Calculated properties

- TaTi3Si4 [Pmmm, orthorhombic], +1.6% [100] uniaxial strain: DFT (LDA) electronic density of states near the Fermi level (within about 0.2 eV) 0.584 states/eV per atom, energy relative to the unstrained structure 1.774 meV atom⁻¹, σ (uniaxial, tension positive) 2.432 GPa